Computed values

Mo3TiGe8 in Pm / BEEF-vdW (remark: doubtful: it includes the strain energy of another functional's geometry) / enthalpy of mixing ΔH_mix from the Pnma end members TiGe2 and MoGe2 26.32 meV atom⁻¹